Relaxed structures from a DFT study of interstitial H in amorphous In-Si oxide (In:Si = 14:1)

They can include metastable forms and reference structures, such as a clean host or a free molecule. Learned potentials proposed many of the starting structures, and made any amorphous part.

A periodic cell (HIn56O92Si4, charge -1), relaxed in HSE06:
153
Lattice="12.5592 0 0 0 12.5592 0 0 0 12.5592" pbc="T T T"
O 4.751 0.852 0.119
O 6.526 4.528 0.231
O 7.567 1.927 0.4
In 8.599 4.153 0.375
In 9.058 0.264 0.466
H 4.28 3.319 0.48
In 11.375 6.508 0.487
In 5.338 8.865 0.536
O 7.517 9.225 0.476
O 10.225 8.214 0.696
O 3.278 8.396 0.92
O 6.141 6.954 0.983
In 8.276 7.333 1.166
O 9.477 10.885 1.343
O 12.283 2.529 1.486
In 1.411 3.993 1.482
O 9.597 5.693 1.54
In 1.945 9.861 1.535
O 0.141 11.466 1.469
O 6.878 12.168 1.483
In 11.266 9.907 1.605
O 2.369 1.911 1.696
O 3.156 5.473 1.682
In 4.761 11.966 1.769
O 0.246 5.977 1.943
In 5.465 5.192 1.964
O 2.738 11.644 2.188
O 0.335 8.653 2.334
O 8.927 3.33 2.387
In 7.612 10.281 2.36
In 0.896 0.573 2.507
In 7.304 1.804 2.549
O 5.436 9.905 2.47
O 9.325 0.832 2.561
In 10.787 2.414 2.945
O 5.486 3.235 2.856
Si 0.048 7.172 3.026
O 8.194 8.262 3.148
In 3.579 2.29 3.423
O 1.921 3.963 3.527
O 7.183 5.243 3.476
O 4.939 6.584 3.516
O 11.093 7.21 3.521
O 4.705 0.434 3.598
In 9.34 5.044 3.636
O 11.811 0.838 3.941
In 3.008 5.8 3.861
O 2.752 9.492 3.913
In 4.637 8.663 3.984
O 10.903 10.369 3.971
O 11.218 4.115 4.105
O 1.077 6.762 4.236
O 7.95 11.133 4.209
In 9.726 12.189 4.194
O 2.069 0.939 4.313
In 2.983 11.581 4.351
In 9.782 8.376 4.573
O 0.83 11.206 4.593
O 7.114 1.752 4.678
In 6.952 6.854 4.758
In 6.359 3.773 4.967
In 0.49 4.51 5.076
Si 12.089 10.447 5.12
O 9.035 6.502 5.234
O 4.434 2.759 5.313
O 6.207 8.68 5.344
O 3.506 7.405 5.392
O 8.534 3.951 5.524
In 1.775 8.442 5.53
In 5.494 0.708 5.652
O 12.359 8.956 5.681
In 0.496 0.703 5.778
O 4.399 11.397 5.847
O 9.784 0.687 5.931
O 2.577 4.889 5.885
O 0.882 2.752 6.148
In 7.272 10.324 6.059
O 9.23 9.48 6.178
O 5.977 5.543 6.256
In 8.448 2.104 6.543
O 11.682 11.326 6.456
In 3.023 2.988 6.89
In 9.713 5.154 6.856
O 11.978 5.189 6.9
In 3.964 6.061 6.909
O 6.945 12.227 6.871
O 6.605 2.84 7.325
O 1.696 12.249 7.271
O 4.244 1.178 7.448
O 2.314 9.631 7.366
O 1.597 7.261 7.615
O 10.165 3.178 7.682
In 10.453 0.156 7.841
In 3.703 11.655 7.821
O 12.191 1.147 7.927
In 12.286 3.241 7.915
O 10.045 7.066 7.891
In 0.462 10.582 7.982
O 4.064 7.66 8.241
In 9.571 9.132 8.205
O 7.307 9.708 8.195
O 4.211 4.438 8.279
In 6.438 4.741 8.306
In 12.18 6.854 8.253
Si 2.592 8.333 8.371
O 8.729 1.161 8.624
O 1.849 2.827 8.687
O 8.535 4.886 8.673
O 9.647 11.118 8.745
O 12.04 8.9 8.873
In 7.666 11.806 8.897
In 5.449 1.904 8.979
In 5.821 8.576 9.138
O 4.55 10.231 9.091
In 1.34 0.794 9.263
O 6.616 6.566 9.353
In 8.942 3.001 9.589
O 0.182 11.581 9.739
O 1.079 5.472 9.827
O 3.047 12.318 9.785
O 6.123 0.169 9.875
In 9.021 6.54 9.87
O 2.213 8.771 9.876
O 11.952 3.463 9.995
O 6.765 3.229 10.096
In 2.876 4.285 10.099
O 11.202 6.105 10.082
O 9.107 8.578 10.171
O 4.112 2.563 10.513
Si 12.283 4.971 10.558
In 3.344 10.52 10.782
In 0.301 8.984 10.874
O 5.42 8.252 11.122
O 3.936 5.75 11.238
O 0.988 1.157 11.444
In 6.055 6.255 11.435
O 8.227 11.639 11.364
O 9.703 3.196 11.491
O 8.294 6.148 11.766
In 9.215 9.789 11.829
In 6.257 12.134 11.841
In 11.759 2.496 11.949
O 11.37 10.092 11.9
In 12.516 11.881 11.851
In 5.738 2.77 12.024
O 1.886 3.728 12.022
O 1.615 10.364 11.999
O 10.877 0.63 12.144
O 0.624 7.345 12.096
In 2.893 1.845 12.175
O 11.998 4.747 12.153
O 4.742 10.776 12.358
In 2.606 6.674 12.533

A periodic cell (HIn56O92Si4, charge -1), relaxed in r2SCAN:
153
Lattice="12.5592 0 0 0 12.5592 0 0 0 12.5592" pbc="T T T"
O 4.925 1.073 0.092
In 11.333 6.447 0.34
In 8.622 4.204 0.542
In 5.388 8.983 0.53
O 7.518 9.247 0.536
In 8.99 12.546 0.453
O 10.158 8.168 0.633
O 3.334 8.504 0.784
O 6.132 6.998 0.886
In 8.222 7.325 1.209
O 6.824 3.302 1.302
In 1.465 3.97 1.329
O 9.505 10.767 1.439
O 12.382 2.353 1.508
O 0.152 11.414 1.497
O 2.51 1.916 1.569
O 2.936 5.589 1.592
O 9.617 5.739 1.568
In 11.304 9.793 1.567
In 1.982 9.864 1.584
In 4.922 12.149 1.654
O 7.079 12.371 1.672
In 5.575 5.208 1.859
O 0.118 5.899 1.87
O 2.83 11.71 2.042
O 0.358 8.573 2.299
In 0.975 0.6 2.376
O 9.196 3.293 2.439
In 7.632 10.303 2.445
O 9.514 0.788 2.486
O 5.48 10.06 2.462
In 7.577 1.758 2.579
In 10.964 2.387 3.045
Si 0.046 7.076 2.975
O 8.193 8.262 3.189
O 1.833 3.895 3.442
O 4.715 4.067 3.377
O 7.26 5.229 3.398
O 5.08 6.782 3.383
O 4.736 0.564 3.517
In 3.456 2.36 3.502
O 11.114 7.172 3.559
In 9.417 5.041 3.683
O 2.799 9.489 3.748
In 3.202 5.681 3.759
O 11.886 0.729 3.992
In 4.724 8.748 3.98
O 11.014 10.29 3.99
In 9.894 12.157 4.145
O 11.275 4.095 4.212
O 1.131 6.7 4.154
In 3.088 11.603 4.168
O 2.062 0.898 4.259
O 8.083 11.143 4.279
O 7.085 1.863 4.608
In 9.819 8.376 4.593
In 6.955 6.872 4.688
O 0.982 11.099 4.681
In 6.264 3.842 4.97
In 0.603 4.499 5.064
Si 12.183 10.4 5.143
O 9.045 6.526 5.273
O 3.566 7.393 5.314
O 4.435 2.551 5.442
In 1.828 8.415 5.362
O 6.274 8.73 5.379
O 8.504 3.992 5.519
In 5.543 0.716 5.632
O 4.483 11.356 5.69
In 0.58 0.662 5.798
O 2.675 4.827 5.829
O 12.437 8.928 5.79
O 9.773 0.666 5.904
In 7.384 10.345 6.109
O 0.982 2.698 6.195
O 5.984 5.564 6.257
O 9.332 9.441 6.257
O 11.763 11.355 6.436
In 8.469 2.128 6.494
O 12.058 5.147 6.835
In 9.768 5.162 6.83
In 3.956 6.098 6.901
O 6.959 12.26 6.933
In 3.091 2.953 6.998
O 6.611 2.772 7.312
O 2.39 9.615 7.263
O 1.788 12.241 7.402
O 4.283 1.046 7.61
O 10.201 3.137 7.558
O 1.784 7.184 7.629
In 3.768 11.541 7.638
In 10.485 0.143 7.796
In 12.34 3.241 7.932
In 0.515 10.509 7.941
O 12.246 1.117 8.009
O 10.219 6.93 8.032
O 4.207 7.815 8.148
In 12.337 6.787 8.166
O 7.359 9.761 8.216
O 4.225 4.471 8.263
In 6.45 4.683 8.311
Si 2.691 8.359 8.324
In 9.747 9.024 8.26
O 8.564 4.881 8.625
O 8.802 1.135 8.691
O 9.788 11.054 8.745
O 1.848 2.852 8.793
O 12.057 8.831 8.818
In 5.698 1.69 9.014
In 7.802 11.764 9.001
In 5.875 8.683 9.134
O 4.609 10.49 9.181
In 1.384 0.737 9.328
O 6.576 6.571 9.372
In 9.162 3.043 9.54
O 0.538 5.431 9.63
O 2.254 8.886 9.786
O 0.389 11.385 9.782
O 11.493 3.421 9.935
O 6.943 3.234 10.029
In 8.798 6.435 10.005
In 2.981 4.259 10.121
O 8.992 8.468 10.148
O 3.058 0.033 10.442
O 4.321 2.587 10.456
Si 11.945 4.863 10.608
O 10.755 5.971 10.791
O 3.502 6.167 10.769
In 0.319 9.029 10.815
In 3.333 10.533 10.884
O 5.308 8.411 11.076
O 8.088 11.398 11.22
In 5.697 6.338 11.336
In 6.085 12.346 11.264
O 0.777 1.188 11.418
H 8.358 1.938 11.666
O 9.559 3.059 11.651
In 9.191 9.666 11.806
In 5.911 2.87 11.936
O 2.171 3.586 11.935
O 7.963 5.872 11.873
O 11.334 10.057 11.873
In 12.496 11.838 11.87
In 2.936 1.612 11.965
In 11.621 2.354 12.029
O 0.543 7.352 12.006
O 1.59 10.32 12.047
O 10.756 0.468 12.074
O 7.645 1.389 12.079
O 12.208 4.473 12.184
O 4.883 10.956 12.323
O 5.125 4.686 12.413
In 2.523 6.779 12.484

A periodic cell (HIn56O92Si4, charge -1), relaxed in HSE06:
153
Lattice="12.5592 0 0 0 12.5592 0 0 0 12.5592" pbc="T T T"
O 4.935 1.065 0.089
In 11.333 6.453 0.337
In 8.639 4.208 0.539
In 5.398 8.983 0.517
O 7.531 9.248 0.535
In 9.002 12.532 0.471
O 10.162 8.17 0.62
O 3.342 8.504 0.778
O 6.146 7.001 0.905
In 8.23 7.334 1.21
O 6.858 3.29 1.3
In 1.477 3.953 1.324
O 12.383 2.355 1.508
In 11.315 9.801 1.541
O 9.515 10.762 1.452
O 0.162 11.427 1.482
O 2.506 1.902 1.566
O 2.888 5.59 1.582
O 9.598 5.746 1.579
In 1.997 9.868 1.565
In 4.933 12.143 1.652
O 7.085 12.369 1.689
In 5.606 5.205 1.877
O 0.095 5.928 1.864
O 2.849 11.694 2.038
O 0.369 8.599 2.272
In 0.969 0.603 2.372
O 9.214 3.29 2.436
O 5.493 10.044 2.448
In 7.638 10.296 2.448
O 9.509 0.788 2.507
In 7.59 1.761 2.583
In 10.974 2.388 3.042
Si 0.051 7.106 2.964
O 8.194 8.256 3.184
O 1.831 3.89 3.439
O 4.704 4.057 3.363
O 7.244 5.21 3.426
O 5.064 6.759 3.386
O 4.731 0.562 3.507
In 3.457 2.351 3.497
O 11.134 7.234 3.561
In 9.403 5.018 3.689
In 3.187 5.668 3.741
O 2.816 9.499 3.759
O 11.885 0.743 4.001
In 4.723 8.723 3.95
O 11.015 10.31 4.018
O 1.144 6.721 4.128
O 2.058 0.898 4.235
O 11.28 4.096 4.199
In 3.088 11.609 4.156
In 9.891 12.158 4.158
O 8.111 11.101 4.285
O 7.071 1.88 4.602
In 9.805 8.38 4.585
In 6.956 6.862 4.696
O 0.985 11.124 4.689
In 6.245 3.838 4.971
In 0.603 4.478 5.062
Si 12.194 10.414 5.152
O 9.049 6.515 5.25
O 3.562 7.388 5.31
O 6.271 8.724 5.343
O 4.428 2.546 5.445
In 1.841 8.42 5.352
O 8.509 3.997 5.529
In 5.541 0.72 5.633
O 4.448 11.404 5.697
In 0.598 0.66 5.789
O 2.67 4.826 5.823
O 12.469 8.946 5.788
O 9.748 0.666 5.91
In 7.383 10.321 6.113
O 0.985 2.688 6.201
O 5.976 5.554 6.254
O 9.302 9.386 6.271
In 8.475 2.148 6.498
O 11.777 11.356 6.452
O 12.065 5.129 6.831
In 9.766 5.169 6.837
In 3.948 6.098 6.891
O 6.942 12.232 6.912
In 3.092 2.962 7.003
O 6.624 2.775 7.329
O 2.381 9.62 7.262
O 1.784 12.257 7.417
O 4.293 1.063 7.626
O 10.189 3.152 7.568
O 1.779 7.192 7.632
In 3.762 11.569 7.641
In 10.479 0.149 7.789
In 12.33 3.24 7.932
In 0.525 10.515 7.946
O 12.229 1.126 8.015
O 10.245 6.926 8.013
O 4.194 7.81 8.145
In 12.345 6.783 8.153
O 7.309 9.766 8.226
O 4.222 4.478 8.257
In 6.447 4.682 8.313
Si 2.683 8.37 8.32
In 9.776 9.015 8.26
O 8.56 4.892 8.635
O 8.804 1.133 8.688
O 9.759 11.051 8.694
O 1.848 2.863 8.792
O 12.064 8.835 8.816
In 5.704 1.693 9.027
In 7.791 11.762 8.978
In 5.844 8.679 9.138
O 4.559 10.484 9.174
In 1.362 0.752 9.33
O 6.56 6.551 9.385
In 9.146 3.043 9.54
O 0.495 5.449 9.63
O 2.25 8.894 9.783
O 0.383 11.395 9.777
O 11.482 3.422 9.931
O 6.945 3.227 10.038
In 8.778 6.433 10.02
In 2.999 4.242 10.133
O 9.018 8.458 10.134
O 3.028 0.059 10.45
O 4.341 2.591 10.468
Si 11.92 4.862 10.609
O 10.722 5.953 10.819
O 3.509 6.134 10.808
In 0.324 9.032 10.811
In 3.318 10.577 10.878
O 5.348 8.386 11.082
O 8.109 11.392 11.221
In 6.124 12.344 11.281
O 0.758 1.188 11.412
In 5.703 6.325 11.356
O 9.555 3.056 11.646
H 8.367 1.926 11.684
In 9.19 9.656 11.794
In 5.921 2.862 11.948
O 2.182 3.563 11.936
O 7.961 5.869 11.88
O 11.336 10.061 11.865
In 12.49 11.843 11.861
In 2.943 1.607 11.966
In 11.62 2.354 12.027
O 0.542 7.36 11.996
O 1.591 10.325 12.037
O 10.763 0.474 12.112
O 7.662 1.372 12.096
O 12.205 4.466 12.177
O 4.891 10.956 12.304
O 5.164 4.679 12.445
In 2.513 6.788 12.486

A periodic cell (In56O92Si4), relaxed in r2SCAN:
152
Lattice="12.5592 0 0 0 12.5592 0 0 0 12.5592" pbc="T T T"
O 4.828 1.036 0.183
In 9.063 0.337 0.38
In 11.325 6.506 0.375
O 7.451 9.272 0.492
In 8.624 4.199 0.602
In 5.313 8.927 0.582
O 10.121 8.225 0.656
O 6.115 6.972 0.895
O 3.281 8.453 0.947
O 9.419 10.923 1.134
In 8.202 7.345 1.175
O 6.863 3.169 1.29
In 1.428 3.983 1.364
O 12.334 2.359 1.515
In 11.213 9.878 1.523
O 0.058 11.47 1.471
O 6.975 12.358 1.512
O 2.454 1.919 1.62
O 2.96 5.543 1.595
O 9.603 5.767 1.602
In 1.907 9.855 1.62
In 4.754 12.121 1.782
In 5.532 5.183 1.869
O 0.127 5.959 1.894
O 2.704 11.704 2.154
O 0.263 8.629 2.344
In 7.623 10.361 2.345
In 0.915 0.602 2.421
O 9.446 0.806 2.462
O 9.152 3.318 2.537
O 5.452 10.081 2.486
In 7.524 1.746 2.662
Si 0.01 7.117 3.012
In 10.941 2.453 3.064
O 8.178 8.322 3.138
O 4.692 4.066 3.421
O 7.213 5.199 3.423
O 5.044 6.794 3.365
In 3.404 2.378 3.527
O 1.798 3.937 3.487
O 4.699 0.593 3.576
O 11.086 7.141 3.624
In 9.393 5.093 3.726
In 3.172 5.699 3.768
O 2.738 9.497 3.836
O 10.943 10.319 3.947
O 11.799 0.775 4
In 4.66 8.753 3.964
O 11.25 4.144 4.246
O 1.1 6.726 4.187
O 8.022 11.22 4.19
In 9.855 12.204 4.175
O 2.002 0.939 4.313
In 2.973 11.605 4.283
In 9.771 8.383 4.568
O 0.875 11.168 4.569
O 7.047 1.865 4.673
In 6.907 6.889 4.65
In 6.226 3.852 5.026
In 0.546 4.552 5.099
Si 12.127 10.431 5.098
O 8.97 6.566 5.301
O 3.548 7.35 5.331
O 6.226 8.735 5.327
In 1.811 8.381 5.434
O 4.358 2.555 5.483
O 8.529 4.025 5.567
In 5.484 0.712 5.662
O 4.427 11.371 5.731
In 0.494 0.674 5.814
O 12.433 8.993 5.793
O 9.705 0.673 5.941
O 2.598 4.85 5.9
In 7.357 10.317 6.014
O 0.856 2.716 6.208
O 9.344 9.516 6.199
O 5.949 5.629 6.266
O 11.733 11.405 6.396
In 8.45 2.17 6.55
In 2.925 2.973 6.931
In 9.761 5.15 6.896
O 12.011 5.132 6.92
O 6.888 12.177 6.928
In 3.926 6.085 6.953
O 6.581 2.95 7.215
O 2.399 9.624 7.312
O 1.777 12.242 7.369
O 4.292 1.031 7.627
O 10.134 3.056 7.688
O 1.779 7.195 7.658
In 3.759 11.535 7.699
In 10.423 0.182 7.839
In 0.467 10.511 7.903
In 12.258 3.208 7.989
O 10.199 6.94 8.034
O 12.217 1.085 8.053
O 7.371 9.633 8.102
In 6.56 4.872 8.241
In 12.325 6.78 8.239
O 4.215 7.808 8.191
In 9.688 9.013 8.217
O 4.26 4.369 8.299
Si 2.699 8.36 8.364
O 8.625 1.087 8.67
O 8.618 4.848 8.739
O 9.791 11.038 8.73
In 5.34 2.267 8.848
O 1.826 2.841 8.787
O 12.071 8.823 8.814
In 7.751 11.652 8.846
In 5.898 8.712 9.204
O 4.725 10.569 9.233
In 1.383 0.714 9.322
O 6.614 6.621 9.416
In 8.967 2.903 9.733
O 0.63 5.46 9.705
O 2.298 8.888 9.834
O 0.44 11.339 9.776
O 6.816 3.302 9.971
O 11.567 3.46 10.006
In 8.858 6.446 10.062
In 2.862 4.279 10.16
O 9.015 8.48 10.151
O 3.075 0.045 10.39
O 4.24 2.609 10.566
Si 12.002 4.907 10.665
O 3.505 6.128 10.838
O 10.838 6.051 10.782
In 0.329 9.053 10.809
O 7.707 11.112 10.849
In 3.333 10.574 10.879
O 5.242 8.378 11.115
O 0.808 1.165 11.423
In 5.692 6.298 11.356
O 7.557 1.231 11.7
O 9.607 3.075 11.752
In 9.143 9.749 11.759
O 11.317 10.068 11.828
In 12.494 11.835 11.849
O 10.776 0.514 11.875
In 5.964 2.748 11.944
O 7.992 5.877 11.907
In 6.28 12.164 11.892
In 2.9 1.597 12.005
In 11.684 2.398 12.001
O 2.086 3.563 11.964
O 0.543 7.403 12.045
O 1.599 10.336 12.083
O 12.21 4.543 12.253
O 5.231 4.606 12.429
In 2.497 6.786 12.528
O 4.733 10.897 12.451
